DFT results

| formula | symmetry | system | theory | remark | result |
|---|---|---|---|---|---|
| Zr5NbFe3Zn3 | Cmm2, no. 35 | - | SevenNet-0 (machine-learned potential) | - | bulk elastic modulus 142 GPa |
| Bi3SbS2Te4 | P1, no. 1 | neutral H interstitial defect (H_i), 30-atom cell, μi = μi(pure element) | PET-OMat-S+D3(BJ) (machine-learned potential) | - | E_f 0.52 eV |
| (110)-oriented pyrite-type PdN2 surface | - | t_film = 3.4 Å | r2SCAN | doubtful: a label or description may not fit the structure that was computed | γ_surf 0.01 J/m^2 |
| Ta2NbMoSe8 | Imm2, no. 44 | neutral interstitial Ta (Ta_i), 24-atom cell, μi = μi(pure element) | TM | doubtful: it includes the strain energy of another functional's geometry | E_f -0.79 eV |